According to r2SCAN ΔSCF on r2SCAN+rVV10 geometries, an N atom (in a molecule with no bond to the surface; bonded to 2 H and C; accepting an H bond from O, donating an H bond to O) of intact adsorbed MeNH2 on (101) face of alpha-cristobalite SiO$_{2}$ carrying 4.9 hydroxyls per square nanometre as single silanols (coverage 0.61 per nm²) (remark: not checked against measurements) has a core-level N 1s binding-energy shift (relative to N bonded to 2 H and C in gaseous MeNH2) of 0.47 eV, an initial-state part of the N 1s shift (relative to N bonded to 2 H and C in gaseous MeNH2) of 1.54 eV and a final-state (screening) part of the N 1s shift (relative to N bonded to 2 H and C in gaseous MeNH2) of -1.07 eV.